First-principles data

HSE06 (relaxed in HSE06) gives oxygen vacancy (V_O) in amorphous indium gallium zinc oxide with In:Ga:Zn = 3:2:1 (174-atom sample no. 2, Fermi level at the conduction band minimum, against ½O2) (remark: a learned potential made the glass; not checked against measurements; the highest saddle's energy is only estimated; corrected for the glass's own relaxation) a formation energy of the most stable site plus percolation barrier for migration, charge +2 of 3.12 eV.
PBEsol on r²SCAN geometries gives substitutional Hg solute on the Zn site at a coherent (111) twin boundary in ZnSe (zinc(II) selenide) [F4̄3m] (a rotation twin, charge 0) (remark: not checked against measurements) a ΔE_seg (site adjacent to the fault plane, nearest position, negative = segregation favored) of -0.013 eV.
PBE0-D3(BJ)/SMD//B3LYP-D4 with 12 explicit outer waters gives [Co(H₂O)₆]²⁺ + CH₅N ⇌ [Co(CH₅N)(H₂O)₅]²⁺ + H₂O in water (ligand, in any protonation state: methylamine) (remark: the same calculation in ωB97M-V/SMD missed its lab check; the method's mean absolute error on like measurements is 2.2 log units) a log K for binding at 25 °C of 4.5.
PBE0-D3(BJ)//ωB97X-D3(BJ) predicts that the gas-phase dissociative ionization e⁻ + Hf(OMe)4(NCMe) → Hf(OMe)4 + MeCN⁺ + 2 e⁻ (NCMe: acetonitrile) (remark: not checked against measurements) has a thermochemical onset at 0 K of 12.06 eV.
harmonic transition-state theory on RPBE//rev-vdW-DF2 predicts that the reaction SiCl2I2* → SiClI2* + Cl* on Si-terminated NbSi2(10-12) (remark: only an estimate, as no saddle converged; the reactant is unbound in this method, so this means little) has a log10 of the forward rate coefficient in s⁻¹ at 200 °C of 9.4, a log10 of the forward rate coefficient in s⁻¹ at 300 °C of 9.9 and a log10 of the forward rate coefficient in s⁻¹ at 400 °C of 10.3.
rev-vdW-DF2 predicts that the reaction cyclo[CCCHCHCHCH]* → cyclo[CCCCHCHCH]* + H* on Ir(211) (remark: not checked against measurements) has a reaction energy relative to isolated adsorbed species, without coadsorbate interactions of -0.13 eV.
GGA-PBEsol gives the Al impurity on the (0001) surface of Ru (ruthenium metal) [P6₃/mmc] (unreconstructed, with the A step (close-packed, with a square microfacet), on the vicinal (01-19) surface with terraces 10.5 Å wide on average, between A and B steps in turn, one Al per 8.1 Å of step, relative to Al in place of a top-layer Ru atom in the terrace's middle) (remark: not checked against measurements) a site energy for substitution of a step-edge Ru atom of -0.16 eV, a site energy for substitution of a top-layer Ru atom at the foot of the step of 0.42 eV, a site energy of the solute adsorbed at the step, with a bulk reservoir for the extra ruthenium atom of 0.01 eV and a site energy as a terrace adatom (extra Ru atom referenced to the bulk) of 1.22 eV.
GGA-PBEsol gives zinc blende Al0.75Sc0.25N with Mg on 4.17% of the cation sites and O on 4.17% of the anion sites (stress-free, one quasi-random Al34Sc12Mg2N46O2 cell) (remark: not checked against measurements) an energy referenced to the wurtzite polymorph of 97.6 meV per formula unit.
RPBE ΔSCF on r²SCAN+rVV10 geometries gives a surface Ta atom (bonded to 5 N, and to N of the adsorbate; 0.6 Å below the adsorbate-free surface's top heavy atom) beside intact adsorbed SiMe3(NHSiMe3) on clean, distorted cubic TaN(100) surface (coverage 0.65 per nm²) (remark: its lab check passed, but had no case like this; the thin slab distorts; the surface is metastable, as it has a lower form; the slab is probably too thin, so it may be 0.4 eV off; its calibration, in a metal, may not carry over; at best metastable, as a reacted form is lower) a Ta 4f7/2 binding energy (referenced to the Fermi level, calibrated to one measured line) of 23.90 eV.
ωB97M-V//ωB97X-D3(BJ) predicts that the gas-phase dissociative ionization e⁻ + SiMe3(iBu) → SiMe3 + iBu⁺ (rearranged) + 2 e⁻ (remark: not checked against measurements) has a thermochemical onset at 0 K of 10.23 eV.
optB86b-vdW on r²SCAN geometries predicts that the point defect Al(N) in TiN (titanium mononitride) [Fm3̄m] (rich limits set by the pure elements or spontaneous vacancies, ignoring other compounds) (remark: not checked against measurements) has a dissolution energy of Al from bulk Al (Ti-rich) of 5.81 eV and a dissolution energy of Al from bulk Al (N-rich) of 8.32 eV.
r²SCAN-D4/SMD//B3LYP-D4 gives the aqueous oxidation of the Ge-Si bond of Ge(OSiH3)(SiH3)2-SiH3 (a cluster model of SiGe under its native oxide) by HO2⁻ (3 further explicit waters, etchant at 1 mol/L, multistep oxidation) (remark: this method missed its lab check; ωB97M-V's barriers for Ge and SiGe are far above those from measured etch rates) a Gibbs free energy of activation ΔG‡ at 25 °C for the greatest climb from the reactants or any previously reached minimum of 20.1 kJ mol⁻¹ and a base-10 logarithm of the per-bond Eyring rate in s⁻¹ at 25 °C and an etchant concentration of 1 mol L⁻¹ of 9.3.
ωB97M-V/SMD//B3LYP-D4 gives borosilicate glass B-O scission by NH₃ (aqueous, cluster model B(OH)₂-OSi(OH)₃) (3 further explicit waters, etchant at 1 mol/L, associative path) (remark: this method missed its lab check) a Gibbs free energy of the product complex relative to the separated reactants at 25 °C of 16.5 kJ mol⁻¹.
optB88-vdW//rev-vdW-DF2 predicts that the elementary step CH₂NCH* → CHNCH* + H* at the Al/Co-terminated (110) surface of CoAl (remark: the same calculation in rev-vdW-DF2 missed its lab check) has an activation energy from the adsorbed reactant of 0.94 eV.
r²SCAN+rVV10 predicts that the etch step *ZnF + HF(g) → *ZnF-F + H (on 1 O) (HF splitting its H-F bond; once the site has reacted with 1 HF) on adsorbate-free amorphous InGaZnO₄ (at a site with one Zn that starts bonded to F at 1.96, O at 1.96, O at 1.98 and O at 2.04 Å, 1.16 nm² cell) (remark: not checked against measurements; one patch of a glass that a learned potential made; the reference surface relaxed to a lower form) has an energy of adsorption before reaction (negative = favourable) of -0.96 eV and a reaction energy ΔEr (product relative to isolated reactants) of -0.90 eV.
PBE0-D3(BJ)//ωB97X-D3(BJ) predicts that the gas-phase dissociative electron attachment e⁻ + MeCH=NH → CH3CNH + H⁻ (parent molecule: ethanimine) (remark: not checked against measurements) has a thermochemical onset at 0 K of 3.31 eV.
r²SCAN+rVV10 gives a 3-atom tungsten cluster supported on β-Si₃N₄(101̄0) bearing 4.5 NH₂ and 4.5 NH per square nanometre (lowest heaped or upright form) (remark: may include a change of the surface itself) a min. d(W–W), intracluster of 2.25 angstrom, a shortest interatomic distance to N in the surface of 2.23 angstrom, a cluster net charge from Bader analysis of 0.09 e, a Σm_Hirshfeld over the cluster atoms (spin only) of 0.1 μ_B and an E_adh (vs. isolated cluster at its as-adsorbed geometry, positive if bound) of 3.55 eV.
B3LYP-D4/C-PCM with no outer waters predicts that [Hf(C₂F₃O₂)(OH)₃(H₂O)₂](aq) (distorted octahedral, singlet, ligand bound by 1 carboxyl O; ligand, in any protonation state: trifluoroacetate) has a highest vibrational wavenumber in the harmonic approximation of 3848 cm⁻¹.
r²SCAN+rVV10 gives sphalerite-type ZnO with Mg occupying 50% of the cation sublattice (stress-free, one quasi-random Zn24Mg24O48 cell) (remark: not checked against measurements) an a of 4.543 angstrom.
HSE06 on r²SCAN geometries gives an O atom (bonded to 2 Ga and 1 Zn; 3.72 Å from the defect) at interstitial H (charge -1; as a hydroxyl; nearest metals Ga at 2.4 Å, Zn at 2.6 Å, In at 3.0 Å, Ga at 3.1 Å and Zn at 3.3 Å) in amorphous In-Ga-Zn-O (In:Ga:Zn = 1:3:2) (remark: such values missed their lab check; a learned potential made the glass; metals trap two of the electrons, and in HSE06 such forms are almost never as stable as charge +1; includes a lasting rearrangement of the glass) a NQCC C_Q for ¹⁷O of 4.30 MHz.
DFT-LDA predicts that orthorhombic Pca2_1 Hf₀.₅Zr₀.₅O₂ with Al and Ce on 12.5% and 6.25% of the cation sites and compensating V_O on 3.12% of the O sites (stress-free, one quasi-random Hf13Zr13Al4Ce2O62 cell, single domain, axis 1 the long one and 3 along the polarization as counted from fluorite) (remark: not checked against measurements) has a d33,f (clamped film, along c) of -6.18 pm/V.
DD-RSH-CAM gives the point defect Cr(Cd) in wurtzite cadmium(II) sulfide (remark: this method missed its lab check) a highest stable charge q of 1 e and a lowest thermodynamically stable charge state of 0.00 e.
HISS + one-dimensional multiphonon theory with HSE06 coupling gives the point defect Pd(Hf) in baddeleyite-type hafnium dioxide (net spin 1 μB at charge -1 and 0 μB at charge -2, in a metastable form at charge -1) (remark: a lower electronic state was found; the carrier changes its orbital on the way; the host also self-traps holes; from an extrapolated curve; other routes probably dominate; near or past the s-wave limit, so it only shows fast capture; depends on where the coupling is taken; such values missed their lab check badly, and real capture can be far faster) a σp (direct multiphonon, 300 K, q = -2) of 5.6e-17 cm².
CCSD(T)//ωB97X-D3(BJ) gives the gas-phase addition reaction of MoO₂I₂ with NH₃ giving MoO(NH₂)(OH)I₂ (remark: not checked against measurements; its basis overbinds saddles with such heavy atoms, so the barrier is probably too low) a Δ‡H at 298 K (singlet PES, referenced to separated reactants) of 103.0 kJ mol⁻¹.
RPBE//rev-vdW-DF2 predicts that a C5H4C2H5 adsorbate layer on the nickel (111) surface (1.32 nm² cell) (remark: not checked against measurements; a forced packing, past saturation) has an E_form per adsorbate (mean, 3.8 nm⁻², reference states CH₄(g), H₂(g)) of 8.91 eV.
HSE06 on r²SCAN geometries predicts that a Zn atom (bonded to 5 O; 3.53 Å from the defect) at an O vacancy (charge 0; the missing O was bonded to 1 In and 3 Ga; nearest metals In at 1.8 Å, Ga at 2.0 Å, Ga at 2.3 Å, Ga at 2.3 Å and Zn at 3.5 Å) in amorphous In-Ga-Zn-O (In:Ga:Zn = 2:3:1) (remark: such values missed their lab check; a learned potential made the glass; the sign means little, as η is near 1) has an electric quadrupole interaction constant C_Q(⁶⁷Zn) of -20.3 MHz.
LAK on r²SCAN geometries gives a Zn atom (bonded to 5 O; to 4 O without the defect; 2.46 Å from the defect) at interstitial H (charge -1; as a hydroxyl; nearest metals Ga at 2.3 Å, Zn at 2.5 Å, Zn at 2.5 Å, Zn at 2.5 Å and Ga at 2.6 Å) in amorphous In-Ga-Zn-O (In:Ga:Zn = 4:2:3) (remark: such values missed their lab check; a learned potential made the glass; it may ionize in a larger cell; metals trap two of the electrons, and in HSE06 such forms are almost never as stable as charge +1) an electric quadrupole interaction constant C_Q(⁶⁷Zn) of -14.7 MHz.
PBEsol ΔSCF on r²SCAN geometries predicts that the Oᵢ-B(Si) complex in diamond cubic silicon [Fd3̄m] (charge -1, atom: Si with 1 O at 1.62 Å, 1 B at 2.03 Å and 2 Si at 2.38 Å, 1.6 Å from the defect) (remark: such values missed their lab check; one k-point can split like atoms by about 0.3 eV; the frozen core may make Si's shifts 10 to 20% too large) has a Si 2p core-level shift relative to the perfect crystal of 0.18 eV.
HSE06 + Boltzmann transport with a constant relaxation time predicts that B2 Rh5 Sc3 [P4/mbm] (r2SCAN structure) (remark: the same calculation in r2SCAN missed its lab check on Hall coefficients for a constant mean free path; so anisotropic that a polycrystal's value can lie far from the mean) has a normal Hall coefficient at 295 K (low field along a, negative for n-type conduction) of 5.60 ×10⁻¹⁰ m³/C, an ordinary Hall coefficient R0 in the low-field limit (T = 295 K, H ∥ c, negative for electrons) of 11.7 ×10⁻¹⁰ m³/C and a low-field ordinary Hall constant at 295 K, averaged over field directions (positive if hole-like) of 7.64 ×10⁻¹⁰ m³/C.
binary-encounter-Bethe (BEB) theory on Hartree-Fock orbitals with an ωB97M-V threshold gives gaseous WSF2 (name: difluorosulfidotungsten) (remark: not checked against measurements; Hartree-Fock's electronic state may differ from DFT's) a maximum total electron ionization cross section σ_max of 9.65 Å² and an energy of the electron-impact ionisation cross-section maximum of 80 eV.
scalar-relativistic Hartree-Fock gives a single gas-phase pair of neutral He and Pt atoms (lowest electronic state found, head-on collision, by centre-of-mass energy) (remark: not checked against measurements) a distance of closest approach at 300 eV of 0.4763 angstrom, a distance of closest approach at 1000 eV of 0.303 angstrom and a distance of closest approach at 3000 eV of 0.1854 angstrom.
optB88-vdW//rev-vdW-DF2 predicts that N₂H₄* + Cl* → NH₂NH* + HCl* on the Mo/N-terminated β-Mo₂N(001) surface (remark: not checked against measurements) has a reaction energy relative to isolated adsorbed species, without coadsorbate interactions of 1.33 eV.